Simulation summary

compound; space group; case; theory; remark; result
wadeite-type Rb2TiSi3O9; -; positive charge carriers (holes); r2SCAN+SOC; -; "S (600 K, doping 1e+18 cm⁻³) 823 uV/K; S (600 K, doping 1e+19 cm⁻³) 625 uV/K; S (600 K, doping 1e+20 cm⁻³) 427 uV/K; S (600 K, doping 1e+21 cm⁻³) 231 uV/K"
trigonal BaZrV2O8; P-3m1, no. 164; positive charge carriers (holes); HSE06+SOC; -; "S (600 K, doping 1e+18 cm⁻³) 716 uV/K; S (600 K, doping 1e+19 cm⁻³) 517 uV/K; S (600 K, doping 1e+20 cm⁻³) 321 uV/K; S (600 K, doping 1e+21 cm⁻³) 152 uV/K"
rocksalt ScN; -; positive charge carriers (holes); r2SCAN+SOC; The undoped crystal's own electrons and holes change the coefficient by 10 μV/K or more up to 10¹⁹ per cm³ at 600 K and up to 10²⁰ at 900 K, and the second set's often at heavier doping and lower temperature too. Those values, of which some even have their sign reversed, hang on the gap, and on giving electrons and holes the same relaxation time. r2SCAN usually makes a gap too narrow. HSE06 gives these bands a gap of 0.91 eV; "S (600 K, doping 1e+18 cm⁻³) -35 uV/K; S (600 K, doping 1e+19 cm⁻³) 300 uV/K; S (600 K, doping 1e+20 cm⁻³) 199 uV/K; S (600 K, doping 1e+21 cm⁻³) 65 uV/K"
SrB2S4; R-3; holes; HSE06+SOC; -; "S (600 K, doping 1e+18 cm⁻³) 766 uV/K; S (600 K, doping 1e+19 cm⁻³) 568 uV/K; S (600 K, doping 1e+20 cm⁻³) 370 uV/K; S (600 K, doping 1e+21 cm⁻³) 176 uV/K"
MgCd4O5; I-4; holes; HSE06+SOC; -; "S (600 K, doping 1e+18 cm⁻³) 788 uV/K; S (600 K, doping 1e+19 cm⁻³) 590 uV/K; S (600 K, doping 1e+20 cm⁻³) 392 uV/K; S (600 K, doping 1e+21 cm⁻³) 202 uV/K"
trigonal Ba3MgSi2O8; P-3, no. 147; electrons in the conduction band; r2SCAN+SOC; -; "S (600 K, doping 1e+18 cm⁻³) -669 uV/K; S (600 K, doping 1e+19 cm⁻³) -471 uV/K; S (600 K, doping 1e+20 cm⁻³) -276 uV/K; S (600 K, doping 1e+21 cm⁻³) -99 uV/K"
rhombohedral SrCa8Sb6; R-3, no. 148; electrons in the conduction band; r2SCAN+SOC; -; "S (600 K, doping 1e+18 cm⁻³) -665 uV/K; S (600 K, doping 1e+19 cm⁻³) -467 uV/K; S (600 K, doping 1e+20 cm⁻³) -273 uV/K; S (600 K, doping 1e+21 cm⁻³) -97 uV/K"
tetragonal LuBi2O4I; P4/mmm, no. 123; electrons in the conduction band; r2SCAN+SOC; -; "S (600 K, doping 1e+18 cm⁻³) -422 uV/K; S (600 K, doping 1e+19 cm⁻³) -230 uV/K; S (600 K, doping 1e+20 cm⁻³) -79 uV/K"
B20 RuSi; -; electrons in the conduction band; r2SCAN+SOC; The undoped crystal's own electrons and holes change the coefficient by 10 μV/K or more up to 10¹⁹ per cm³ at 300 K, up to 10²¹ at 600 K and up to 10²¹ at 900 K, and the second set's often at heavier doping and lower temperature too. Those values hang on the gap, and on giving electrons and holes the same relaxation time. HSE06 gives these bands a gap of 0.64 eV; "S (600 K, doping 1e+18 cm⁻³) -69 uV/K; S (600 K, doping 1e+19 cm⁻³) -77 uV/K; S (600 K, doping 1e+20 cm⁻³) -152 uV/K; S (600 K, doping 1e+21 cm⁻³) -227 uV/K"
RuAsP; Pmn21; holes; HSE06+SOC; -; "S (600 K, doping 1e+18 cm⁻³) 681 uV/K; S (600 K, doping 1e+19 cm⁻³) 484 uV/K; S (600 K, doping 1e+20 cm⁻³) 293 uV/K; S (600 K, doping 1e+21 cm⁻³) 132 uV/K"
orthorhombic CuSnAsS4; Imma, no. 74; electrons in the conduction band; r2SCAN+SOC; The undoped crystal's own electrons and holes change the coefficient by 10 μV/K or more up to 10¹⁹ per cm³ at 600 K and up to 10²⁰ at 900 K, and the second set's often at heavier doping and lower temperature too. Those values hang on the gap, and on giving electrons and holes the same relaxation time. r2SCAN usually makes a gap too narrow. HSE06 gives these bands a gap of 0.66 eV; "S (600 K, doping 1e+18 cm⁻³) -121 uV/K; S (600 K, doping 1e+19 cm⁻³) -248 uV/K; S (600 K, doping 1e+20 cm⁻³) -179 uV/K; S (600 K, doping 1e+21 cm⁻³) -44 uV/K"
rhombohedral Ba4ZrTi3O12; R-3m, no. 166; electrons in the conduction band; r2SCAN+SOC; -; "S (600 K, doping 1e+18 cm⁻³) -573 uV/K; S (600 K, doping 1e+19 cm⁻³) -377 uV/K; S (600 K, doping 1e+20 cm⁻³) -197 uV/K; S (600 K, doping 1e+21 cm⁻³) -96 uV/K"
rhombohedral InTe; R-3m, no. 166; positive charge carriers (holes); HSE06+SOC; -; "S (600 K, doping 1e+18 cm⁻³) 450 uV/K; S (600 K, doping 1e+19 cm⁻³) 258 uV/K; S (600 K, doping 1e+20 cm⁻³) 102 uV/K"
hexagonal CaCuBi; P63/mmc, no. 194; positive charge carriers (holes); r2SCAN+SOC; The undoped crystal's own electrons and holes change the coefficient by 10 μV/K or more up to 10²⁰ per cm³ at 300 K, up to 10²⁰ at 600 K and up to 10²⁰ at 900 K, and the second set's often at heavier doping and lower temperature too. Those values, of which some even have their sign reversed, hang on the overlap, and on giving electrons and holes the same relaxation time. r2SCAN can close a real gap; "S (600 K, doping 1e+18 cm⁻³) -51 uV/K; S (600 K, doping 1e+19 cm⁻³) -48 uV/K; S (600 K, doping 1e+20 cm⁻³) -14 uV/K"
monoclinic Sc4OsCl4; C2/c, no. 15; positive charge carriers (holes); HSE06+SOC; -; "S (600 K, doping 1e+18 cm⁻³) 732 uV/K; S (600 K, doping 1e+19 cm⁻³) 534 uV/K; S (600 K, doping 1e+20 cm⁻³) 335 uV/K; S (600 K, doping 1e+21 cm⁻³) 136 uV/K"
CaZn2F6; C2/m; holes; HSE06+SOC; -; "S (600 K, doping 1e+18 cm⁻³) 813 uV/K; S (600 K, doping 1e+19 cm⁻³) 614 uV/K; S (600 K, doping 1e+20 cm⁻³) 416 uV/K; S (600 K, doping 1e+21 cm⁻³) 221 uV/K"